Computed values

Crystal & Symmetry & Functional & E_f [eV atom⁻¹] \\
\hline
Li3CeAs2 & P-3m1 & DFT (r2SCAN) & -1.2 \\
Ti3Ru2Au & P4/mmm & DFT (r2SCAN) & -0.6 \\
Ba3Mg4Au4 & Immm & DFT (r2SCAN) & -0.6 \\
MgPd6Au2 & C2/m & DFT (r2SCAN) & -0.3 \\
NdTbCu2O2Se2 & P4mm & DFT (r2SCAN) & -2.2 \\
CaIr2Si & I4_1/amd & DFT (r2SCAN) & -0.8 \\
RbHg2InI4 & P1 & r²SCAN+rVV10 & -0.7 \\
AcFe2Cl8 & P-1 & r²SCAN+U+rVV10 & -1.7 \\
NaOsCl6 & R-3 & r²SCAN+rVV10 & -1.0 \\
FeCoGaSi & F-43m & DFT (r2SCAN) & -0.2 \\
RaP3 & P21/c & r²SCAN+rVV10 & -0.8 \\
Ca2Pt12Ge7 & P-3 & DFT (r2SCAN) & -0.6 \\
V2FeSi2 & C2/m & DFT (r2SCAN) & -0.3 \\
La3Ag3Ga2 & Cmcm & DFT (r2SCAN) & -0.4 \\
Ni3GaB & P6_3/mmc & DFT (r2SCAN) & -0.3 \\
K3Sc2VSe6 & C2/m & r²SCAN+rVV10 & -1.6 \\
Cu5AlGe & P4/mmm & DFT (r2SCAN) & 0.0 \\
PdSb4 & P2_1/c & r²SCAN+rVV10 & -0.1 \\
MgFeV(P2O7)2 & P1 & r²SCAN+U & -2.5 \\
CsPbMnCl6 & P1 & r²SCAN+U+rVV10 & -1.5 \\
EuBeH4 & Pnma & DFT (r2SCAN) & -0.5 \\
CaAu3Al3 & P2_1/m & DFT (r2SCAN) & -0.6 \\
Ti5NbSn2 & I4/mmm & DFT (r2SCAN) & -0.3 \\
TiNiPtIn & F-43m & DFT (r2SCAN) & -0.6 \\
LaRh2Al9 & P6/mmm & DFT (r2SCAN) & -0.6 \\
ScCoSn2 & Cmcm & DFT (r2SCAN) & -0.3 \\
La2PdSn2 & C2/m & DFT (r2SCAN) & -0.9 \\
RbK2CrCl6 & P2_1/c & r²SCAN+U+rVV10 & -1.9 \\
Ba2ScInTe5 & Cmc2_1 & r²SCAN+rVV10 & -1.5 \\
Sr6Au2Ga & Fmmm & r²SCAN+rVV10 & -0.4 \\
PtCd2Ga & P6_3/mmc & DFT (r2SCAN) & -0.4 \\
Zr6MoZn5 & Cmmm & DFT (r2SCAN) & -0.3 \\